r2SCAN run on co-substituted layered hexagonal Al₀.₇₅Sc₀.₂₅N (no buckling allowed) with Zn at a cation fraction of 8.33% and O at an anion fraction of 8.33%, stress-free, one quasi-random Al32Sc12Zn4N44O4 cell (remark: the same calculation in HSE06 missed its lab check) finished: theoretical band gap (counting any defect levels) = 2.20 eV